DFT results

formula, space group, case, theory, remark, result
D022 NbPd3, I4/mmm, -1.5% biaxial strain in the (110) plane, r²SCAN-L, -, DOS near E_F (about ±0.2 eV) 0.500 states/eV per atom; avg. Fermi velocity v_F 4.414 10⁵ m/s; energy difference ΔE with respect to the unstrained lattice 8.087 meV/atom; average in-plane stress (tensile positive) -5.578 GPa
B₇N₄As₃, I4̄m2, -, SCAN+rVV10, doubtful: the gap is so narrow that the bands may be inverted, average electron effective mass 0.26 mₑ